{"formula": "the aqueous equilibrium [Ni(H2O)6]²⁺ + C2H3O2⁻ ⇌ [Ni(C2H3O2)(H2O)5]⁺ + H2O", "case": "ligand, in any protonation state: acetate", "xc": "ωB97M-V/SMD//B3LYP-D4 with 12 explicit outer waters", "remark": "this method missed its lab check; the method's mean absolute error on like measurements is 1.8 log units", "log10 of the binding constant at 25 °C": 4.0, "standard Gibbs energy of reaction at 25 °C [kJ/mol]": -22.6}